First-principles data

## 9R-RuBaO₃, uniaxial [0001] strain of +1.6%
PBEsol results
density of states within about 0.4 eV of the Fermi level: 0.585 states/eV per atom
energy relative to the unstrained cell: 2.239 meV/atom
uniaxial stress, positive in tension: 3.372 GPa

## CuCa₅ in P4/mmm
LDA results
density of states within about 0.4 eV of the Fermi level: 1.059 states/eV per atom

## GaNb in P2₁/m
r2SCAN results
density of states within about 0.4 eV of the Fermi level: 0.290 states/eV per atom

## Al₆Cu₂NbTi₃ in R3m
HSE06 results
density of states within about 0.4 eV of the Fermi level: 0.535 states/eV per atom
energy of mixing from Nb2CuAl3 and Ti2CuAl3 in the R-3m structure: 31.21 meV/atom

## CdPt in P4/mmm
MS-PBEl results
density of states within about 0.4 eV of the Fermi level: 0.277 states/eV per atom

## Pt₂PdRh₃La₃Ca₃ in C2
r²SCAN+SOC results
density of states within about 0.4 eV of the Fermi level: 0.353 states/eV per atom

## Ni₂Mo₅V in P4̄m2
OFR2 results
density of states within about 0.4 eV of the Fermi level: 1.175 states/eV per atom

## ordered Hf₁.₅Ti₁.₅Fe₂Ni in I4/mmm
AM05 results
density of states within about 0.4 eV of the Fermi level: 0.858 states/eV per atom

## VCo₂Si₃ in P4̄m2
PBEsol results
density of states within about 0.4 eV of the Fermi level: 0.457 states/eV per atom

## Ni₂ZrSc in Cmmm
WC results
density of states within about 0.4 eV of the Fermi level: 0.937 states/eV per atom

## Rh₂MnSc in P4/mmm
r2SCAN results
density of states within about 0.4 eV of the Fermi level: 0.446 states/eV per atom
spin polarisation near the Fermi level: 28.97 %
largest spin moment on one atom: 4.039 μB

## GdLaO2 in C2/m
HSE06 results
density of states within about 0.4 eV of the Fermi level: 0.224 states/eV per atom
spin polarisation near the Fermi level: 10.35 %
largest spin moment on one atom: 6.960 μB

## Pt₄S₂SeOTe₄ in Cm
r²SCAN+rVV10 results
density of states within about 0.4 eV of the Fermi level: 0.244 states/eV per atom
highest zone-centre vibration of the computed cell: 338.7 cm⁻¹
energy of mixing from Pt2SSeTe2 and Pt2SOTe2 in the P3m1 structure: 19.16 meV/atom

## AlIn₄AsN₂Sb₂ in Cm
r2SCAN results
density of states within about 0.4 eV of the Fermi level: 0.130 states/eV per atom

## SnCrGe in I4mm
vdW-DF3-opt1 results
density of states within about 0.4 eV of the Fermi level: 0.577 states/eV per atom
energy of mixing from CrSn2 and CrGe2 in the I4/mmm structure: 6.663 meV/atom

## Fe₂RbAs₂ in I4/mmm
r2SCAN results
density of states within about 0.4 eV of the Fermi level: 0.556 states/eV per atom
spin polarisation near the Fermi level: 24.50 %
highest zone-centre vibration of the computed cell: 323.6 cm⁻¹
largest spin moment on one atom: 1.828 μB

## VMoC in I4̄2d, at the lattice parameters of TiVC
PBEsol results
density of states within about 0.4 eV of the Fermi level: 0.727 states/eV per atom

## Ta₂Nb in Fd3̄m
HSE06 results
remark: doubtful: the k-mesh, or the interpolation on it, may be too coarse
density of states within about 0.4 eV of the Fermi level: 1.046 states/eV per atom

## LaGe in P2₁/m
rVV10 results
density of states within about 0.4 eV of the Fermi level: 0.810 states/eV per atom

## AlTa₃C₂ in P6₃/mmc, uniaxial [0001] strain of +1%
optB88-vdW results
density of states within about 0.4 eV of the Fermi level: 0.189 states/eV per atom

## RuV₂ in C2/m
LDA results
density of states within about 0.4 eV of the Fermi level: 0.821 states/eV per atom

## Pd₃Ir₂ in C2/m
LDA results
density of states within about 0.4 eV of the Fermi level: 1.212 states/eV per atom

## La2Sn3SiSb2 in Fmmm
PBEsol results
remark: doubtful
density of states within about 0.4 eV of the Fermi level: 0.610 states/eV per atom

## Al₂ZrZn₃Ir₆ in Immm, biaxial ε_∥ = -1.5%, (100) plane
PBEsol results
density of states within about 0.4 eV of the Fermi level: 0.239 states/eV per atom
energy relative to the unstrained cell: 8.868 meV/atom
mean in-plane stress, positive in tension: -7.038 GPa

## Pd₇Fe₂ in Fmmm
rVV10 results
density of states within about 0.4 eV of the Fermi level: 0.881 states/eV per atom
spin polarisation near the Fermi level: -48.58 %
largest spin moment on one atom: 3.187 μB

## ZnMgSi in F4̄3m
AM05 results
density of states within about 0.4 eV of the Fermi level: 0.118 states/eV per atom
highest zone-centre vibration of the computed cell: 329.5 cm⁻¹

## Ru₂LuGeSi in Fmm2
AM05 results
density of states within about 0.4 eV of the Fermi level: 0.519 states/eV per atom

## InNiFeNb in Imm2
r2SCAN results
density of states within about 0.4 eV of the Fermi level: 0.576 states/eV per atom
spin polarisation near the Fermi level: -19.61 %
highest zone-centre vibration of the computed cell: 232.4 cm⁻¹
largest spin moment on one atom: 2.030 μB

## Ni₉SnMn₂ in P3̄m1
HSE06 results
density of states within about 0.4 eV of the Fermi level: 0.261 states/eV per atom
spin polarisation near the Fermi level: -16.37 %
largest spin moment on one atom: 4.001 μB

## ordered Mg₀.₅Cd₀.₅Ge₂ in P2/m
mBEEF results
density of states within about 0.4 eV of the Fermi level: 0.246 states/eV per atom

## ordered Ba₀.₂₅Ca₀.₇₅Al₂ in P3m1
HSE06 results
density of states within about 0.4 eV of the Fermi level: 0.389 states/eV per atom

## AgPt in Fddd
HSE06 results
density of states within about 0.4 eV of the Fermi level: 0.497 states/eV per atom
highest zone-centre vibration of the computed cell: 190.0 cm⁻¹